When a Sn atom (bonded to 3 Co of the surface) of reacted SnCl4 (split into Sn (on Co) and 4 × Cl (on Co)) on clean Co(0001) surface (1.19 nm⁻² coverage) is calculated with r²SCAN on r²SCAN+rVV10 geometries (remark: other products may be lower), the Bader charge on Sn in the ground state is 0.45 e, the net Bader charge of the core-ionized tin atom, core-hole charge included is 0.17 e, the ground-state spin moment on the tin atom is -0.21 μ_B, the on-site spin magnetic moment μs of Sn (XPS final state, with core hole) is -0.04 μ_B and the screening electrons gained by the adsorbate with the core hole (Bader count, which overstates charge transfer) is 1.26.

When Sn migration by the vacancy mechanism in TiTaN2 (space group I41/amd) (an ordered alloy, on N's site, paired with a vacancy of N) is calculated with DFT (r2SCAN), the Bader charge of Sn in the lowest-energy configuration is -1.00 e, the m_Sn, lowest-energy state is 0 μ_B, the ΔV_rel (ground state) is 19.3 Å³, the shortest Sn–Ti interatomic distance in the most stable configuration is 2.37 Å, the shortest Sn–Ta interatomic distance in the most stable configuration is 2.55 Å and the shortest Sn–N interatomic distance in the most stable configuration is 2.88 Å.

We ran DFT (r2SCAN) on cleavage fracture on a (111) plane decorated with Sn_Ir substitutional defects in iridium (Ir) (space group Fm-3m, #225) (1 Sn per 4 primitive in-plane unit cells (planar density 3.91 × 10¹⁴ cm⁻²), electrically neutral cell, fracture plane between layers 2.22 Å apart, Sn inside the crystal before fracture) and found that its Sn Bader charge is 1.28 e, its closest Sn-Ir contact is 2.718 Å and its elongation along the sheet normal is 0.11 Å.

We ran DFT (r2SCAN) on Sn-for-Ru substitution in amorphous Ru72B28 (mean of the per-site values) (remark: a learned potential made the glass) and found that its net Bader charge of Sn is 0.74 e, its volume enclosed by the zero-flux surfaces around Sn is 14.3 Å³, its μ(Sn) is 0 μ_B and its shortest interatomic distance from Sn is 2.48 Å.